Calculated properties

* Co2PtAl (Pmmm, #47), +0.8% biaxial strain parallel to (100): EAM (force field) E_strain 1.274 meV/atom, mean biaxial stress (tension positive) 1.933 GPa
* quartz-type GaAsO4, +2% biaxial strain parallel to (0001): SevenNet-l3i5 (machine-learned potential) E_strain 2.029 meV/atom, mean biaxial stress (tension positive) 1.083 GPa
* GaAl4As5 (Imm2, #44), ε_[001] = +0.5%, uniaxial: DFT-LDA E_strain 0.125 meV/atom, axial stress under uniaxial loading (tensile positive) 0.379 GPa
* FeSbAs (Pmn21, #31), +1% biaxial strain parallel to (001): PET-OMAD-S (machine-learned potential) E_strain 2.902 meV/atom, mean biaxial stress (tension positive) 2.677 GPa
* Si2P2O (Cmc21, #36), +2% biaxial strain parallel to (001): MACE-MPA-0 (machine-learned potential) E_strain 5.826 meV/atom, mean biaxial stress (tension positive) 2.326 GPa
* Ta2NbGe3Si3 (C2, #5), ε_[100] = +0.5%, uniaxial: PET-OMat-S (machine-learned potential) E_strain 0.314 meV/atom, axial stress under uniaxial loading (tensile positive) 1.280 GPa
* Ca3Hf3Al2C2 (P-4m2, #115), under uniaxial strain of +1% in the [110] direction, other dimensions fixed: MACE-MPA-0 (machine-learned potential) E_strain 1.086 meV/atom, axial stress under uniaxial loading (tensile positive) 1.695 GPa
* NbWCo6 (P-6m2), +2.4% biaxial strain in the (0001) plane: MACE-MPA-0 (machine-learned potential) E_strain 19.20 meV/atom, mean biaxial stress (tension positive) 10.27 GPa
* PbSi3C2Ge2 (Cmm2), -3% uniaxial strain along [001]: PET-MAD-S 1.6 (machine-learned potential) E_strain 4.795 meV/atom, axial stress under uniaxial loading (tensile positive) -3.064 GPa
* KNaH2Te2 (Pm, #6), ε_[010] = +3.6%, uniaxial: PET-MAD-S 1.6 (machine-learned potential) E_strain 1.224 meV/atom, axial stress under uniaxial loading (tensile positive) 0.394 GPa
* PdAuPb4 (I422, #97), (001) in-plane biaxial strain of +2.4%, no out-of-plane cell relaxation: PET-MAD-S 1.6 (machine-learned potential) E_strain 9.645 meV/atom, mean biaxial stress (tension positive) 2.517 GPa
* AlN (Fm-3m, #225), -1% biaxial strain parallel to (001): PET-MAD-S 1.6+D3(BJ) (machine-learned potential) E_strain 2.384 meV/atom, mean biaxial stress (tension positive) -4.861 GPa
* GeHfO4 (P21/m, #11), under uniaxial strain of +3% in the [100] direction, other dimensions fixed: GGA-PBEsol E_strain 4.255 meV/atom, axial stress under uniaxial loading (tensile positive) 3.839 GPa
* Pb2AlNbO6 (P4/mmm, #123), under uniaxial strain of +3% in the [110] direction, other dimensions fixed: PET-MAD-S 1.6 (machine-learned potential) E_strain 10.24 meV/atom, axial stress under uniaxial loading (tensile positive) 8.706 GPa
* α-quartz SiO2 (P3121), -3% biaxial strain in the (0001) plane, other dimensions held: non-SCC DFTB (tight binding) E_strain 5.691 meV/atom, mean biaxial stress (tension positive) -2.648 GPa
* LiSbTe2 (R-3m), -3% biaxial strain in the (0001) plane: PET-OMAD-S (machine-learned potential) E_strain 10.14 meV/atom, mean biaxial stress (tension positive) -1.938 GPa